Simulation summary

[DFT (r2SCAN)] Ba2CaF6 (Immm), (010) surface, 5.9 Å film: electron affinity χ = 1.90 eV
[DFT (LDA)] Cd1 Se1 Te1 Zn1 (No. 31), indium on the zinc site (In_Zn), 1 out of 8 (remark: doubtful: it includes the strain energy of another functional's geometry): substitution energy E_sub = 0.78 eV
[r2SCAN+SOC] Cu4 Sc3 Si4 (No. 12): DOS within ~0.4 eV of E_F = 0.237 states/eV per atom
[optB88-vdW] As1 Cu3 S4 (No. 215), lithium on the arsenic site (Li_As), 1 out of 8 (remark: doubtful: it includes the strain energy of another functional's geometry): substitution energy E_sub = -0.99 eV